Calculated properties

gas-phase dissociative electron attachment e⁻ + Y(OH)(OiPr)2 → Y(OH)(OiPr)⁻ + OiPr by r2SCAN-D4//ωB97X-D3(BJ) (remark: not checked against measurements) -> E$_{th}$ (thermochemical, 0 K) 3.99 eV